First-principles data

At the DFT (r2SCAN) level, monoclinic Ba$_{3}$Au$_{3}$Zn$_{8}$ [C2/m] shows a resistivity times mean free path along worst axis of 55.6 ×10⁻¹⁶ Ω m². At the r2SCAN+rVV10 level, monoclinic Ba$_{3}$SrCa$_{2}$S$_{6}$ [C2/m] shows an elastic constant (C44) of 40.8 GPa, an elastic constant (C55) of 40.9 GPa, an elastic constant (C66) of 30.2 GPa, an elastic constant (C15) of -11.5 GPa, an elastic constant (C25) of 11.5 GPa and an elastic constant (C35) of 0.0 GPa.